Simulation summary

ordered Mg0.25Cd0.5Zn0.25O [Pm, #6], +1.8% shear strain between [100] and [010] by MACE-MPA-0 (machine-learned potential) => E_strain 0.375 meV/atom, stress in shear 0.462 GPa
FeNiPBr, two-dimensional structure, +0.8% uniaxial strain in its plane, at right angles to a shortest lattice vector by PET-OMat-S (machine-learned potential) => E_strain 0.237 meV/atom, in-plane uniaxial stress (+ tensile, − compressive) 0.294 N/m
ordered Al0.75Ga0.25P [P-43m, #215], -0.75% uniaxial strain along [001] by DFT (PBEsol) => E_strain 0.307 meV/atom, tension-positive uniaxial stress -0.634 GPa
ordered GaTe0.5Se0.5, two-dimensional structure, +3% biaxial strain in its plane by MACE-MPA-0 (machine-learned potential) => E_strain 11.94 meV/atom, mean normal membrane stress (tension positive) 1.756 N/m
cubic TiSrO3, +0.5% uniaxial strain along [001] by rigid-ion Morse (force field) => E_strain 0.159 meV/atom, tension-positive uniaxial stress 0.839 GPa
CaBa2B2O6 [C2/m, #12], -2% biaxial strain in the (001) plane by PET-OMAD-S (machine-learned potential) => E_strain 7.000 meV/atom, average of the two in-plane principal stresses (tension taken as positive) -4.102 GPa
Al5Ta [R-3c, #167], +2.25% uniaxial strain along [0001], other dimensions held by DFT (PBE) (remark: doubtful) => E_strain 6.700 meV/atom
WPI, two-dimensional structure, +3% biaxial strain in its plane by DFT (PBE) => E_strain 16.10 meV/atom, mean normal membrane stress (tension positive) 2.500 N/m
PtK2C2 [P-3m1, #164], +2% biaxial strain in the (0001) plane by DFT (PBEsol) => E_strain 2.948 meV/atom, average of the two in-plane principal stresses (tension taken as positive) 1.047 GPa
ordered Sc0.25Ga0.5Al0.25N [Pm, #6], +2% uniaxial strain along [010] by SevenNet-l3i5 (machine-learned potential) => E_strain 3.188 meV/atom, tension-positive uniaxial stress 4.157 GPa
TiNb3O8 [Cmmm, #65], -1.5% uniaxial strain along [010] by MACE-MPA-0 (machine-learned potential) => E_strain 2.810 meV/atom, tension-positive uniaxial stress -5.049 GPa
ordered Hf0.5Zr0.5NbO4 [Amm2, #38], -2% biaxial strain in the (001) plane by DFT (PBEsol) => E_strain 16.94 meV/atom, average of the two in-plane principal stresses (tension taken as positive) -12.60 GPa
CsK3Cl4 [Pm-3m], -0.8% biaxial strain in the (001) plane by DFT (PBE) => E_strain 0.721 meV/atom, average of the two in-plane principal stresses (tension taken as positive) -0.313 GPa
ordered Mg0.5Cd0.5S0.5Te0.5 [P3m1, #156], +3% biaxial strain in the (0001) plane by DFT (PBE) => E_strain 10.58 meV/atom, average of the two in-plane principal stresses (tension taken as positive) 1.921 GPa
M'-TaYO4 [P2/c, #13], -2% uniaxial strain along [001] by PET-OMAD-S (machine-learned potential) => E_strain 3.523 meV/atom, tension-positive uniaxial stress -4.664 GPa
W3NbSe5Te3 [Cm, #8], +3% biaxial strain in the (100) plane by PBE+D3(BJ) => E_strain 20.84 meV/atom, average of the two in-plane principal stresses (tension taken as positive) 5.070 GPa
Sc3AlN4 [R-3m], +2% uniaxial strain along [11-20], other dimensions held by DFT (PBEsol) => E_strain 5.335 meV/atom, tension-positive uniaxial stress 8.293 GPa
CaCO3 [Pnma, #62], +0.8% biaxial strain in the (001) plane by DFT (PBEsol) => E_strain 0.380 meV/atom, average of the two in-plane principal stresses (tension taken as positive) 0.672 GPa
PtSnTe4, two-dimensional structure, +1.2% biaxial strain in its plane by DFT (PBEsol) => E_strain 2.672 meV/atom, mean normal membrane stress (tension positive) 0.758 N/m
SnMo2TiS8 [C2/m, #12], +0.75% uniaxial strain along [100] by MACE-MPA-0 (machine-learned potential) => E_strain 0.256 meV/atom, tension-positive uniaxial stress 0.532 GPa
ordered Mo0.5W0.5S2 [P-6m2, #187], +2% biaxial strain in the (0001) plane, other dimensions held by PET-MAD-S 1.6+D3(BJ) (machine-learned potential) => E_strain 13.71 meV/atom, average of the two in-plane principal stresses (tension taken as positive) 5.856 GPa
Cd6S3SeTe2 [P3m1], +2% biaxial strain in the (11-20) plane by DFT (PBEsol) => E_strain 4.817 meV/atom, average of the two in-plane principal stresses (tension taken as positive) 1.453 GPa
MnCaSe3 [I4/m, #87], -0.75% biaxial strain in the (110) plane by SevenNet-l3i5 (machine-learned potential) (remark: not the ground state; doubtful: it relaxed to a cell whose proportions differ from the given one's by over 8%) => E_strain 0.816 meV/atom, average of the two in-plane principal stresses (tension taken as positive) -0.777 GPa
GaAlN2 [P3m1], +3.6% uniaxial strain along [1-100], other dimensions held by SevenNet-0 (machine-learned potential) => E_strain 14.55 meV/atom, tension-positive uniaxial stress 11.38 GPa
CoNiSi4 [P4/mmm], +2% uniaxial strain along [001] by GFN1-xTB (tight binding) => E_strain 1.110 meV/atom, tension-positive uniaxial stress 0.909 GPa
δ-MoN [P6_3mc, #186], -4.5% uniaxial strain along [0001], other dimensions held by PET-OMAD-S (machine-learned potential) => E_strain 46.29 meV/atom, tension-positive uniaxial stress -35.09 GPa
berlinite (AlPO4) [P3121], +1.6% biaxial strain in the (0001) plane by CHGNet 0.3.0+D3(BJ) (machine-learned potential) => E_strain 0.910 meV/atom, average of the two in-plane principal stresses (tension taken as positive) 0.725 GPa
Nb, +2% biaxial strain in the (001) plane, other dimensions held by r2SCAN meta-GGA (remark: doubtful) => E_strain 16.59 meV/atom
MoW2Si6 [C222, #21], -0.5% biaxial strain in the (001) plane by r2SCAN meta-GGA => E_strain 0.945 meV/atom, average of the two in-plane principal stresses (tension taken as positive) -2.295 GPa
Bi2Te2S [R-3m], +1.2% biaxial strain in the (0001) plane by PET-OMAD-S+D3(BJ) (machine-learned potential) => E_strain 1.657 meV/atom, average of the two in-plane principal stresses (tension taken as positive) 0.737 GPa
CrNaN2 [I-42d, #122], +0.8% biaxial strain in the (001) plane by SevenNet-l3i5 (machine-learned potential) => E_strain 0.408 meV/atom, average of the two in-plane principal stresses (tension taken as positive) 0.592 GPa
ordered In0.75Ga0.25Te0.5Se0.5 [P3m1, #156], +2.4% biaxial strain in the (0001) plane, other dimensions held by r2SCAN+D3(BJ) => E_strain 8.551 meV/atom, average of the two in-plane principal stresses (tension taken as positive) 1.750 GPa